Computed values

| Compound | Method | Remark | εs |
|---|---|---|---|
| amorphous Si52B48 oxide | r2SCAN meta-GGA | a learned potential made the glass | 3.61 |
| amorphous Si71B24P5 oxide | r2SCAN meta-GGA | a learned potential made the glass | 3.69 |